{"formula": "S on a Co site at the Σ5 (310)[001] symmetric tilt grain boundary of CaF2-type CoSi2", "case": "area per solute atom of 0.89 nm²", "xc": "RPBE", "remark": "not checked against measurements; a lower, rearranged form isn't counted; the host has moments that may be an artifact; the fracture surfaces are metastable", "Rice-Wang change in work of separation per solute atom, solute at its most stable site on either fracture surface (negative if embrittling) [eV]": -3.10}